Computed values

## thermal ALD of Al3Ti on Al-terminated Al3Ti(110) from TiI4, then Al(CH3)2Cl, then H2, doses: 10 Pa for 2 s then 100 Pa for 10 s then 100 Pa for 10 s, with 5 s purges
a mean-field microkinetic model on r2SCAN+rVV10//rev-vdW-DF2 (worse than guessing on published processes) results
remark: this model missed its lab check; saturation is unsure, as dense layers rebuild the surface; no growth of Al3Ti, with solid TiC favoured; that may be false, as this functional puts deposition too far uphill; the outcome rests on a by-product's vapour pressure, which is very unsure
net Al growth per cycle (200 °C): -0.021 atoms/nm²
net Ti growth per cycle (200 °C): -0.0071 atoms/nm²